Q: What does r²SCAN molecular dynamics give for one impact of a neutral 5 eV O atom on F-bearing amorphous SiO2, rearranged (incident along the normal, aimed at a point 0.1 Å from the highest Si atom, on a line that passes 0.89 Å from F 0.8 Å above the top and 0.10 Å from Si 0.4 Å below the top, slab at 0 K) (remark: the total energy wasn't well conserved; one trajectory, not a mean; a learned potential made the glass)?
A: The max. recoil energy (target O atoms) is 1.10 eV, the max. recoil energy (target Si atoms) is 0.99 eV and the max. recoil energy (target F atoms) is 1.65 eV.

Q: What does r²SCAN molecular dynamics give for one impact of a neutral 25 eV Xe atom on bare monoclinic HfO2(-111) (incident along the normal, aimed at a point 0.1 Å from the highest Hf atom, on a line that passes 1.69 Å from O at the top and 0.10 Å from Hf 0.9 Å below the top, slab at 0 K) (remark: the total energy wasn't well conserved; one trajectory, not a mean)?
A: The max. recoil energy (target O atoms) is 3.81 eV and the max. recoil energy (target Hf atoms) is 14.96 eV.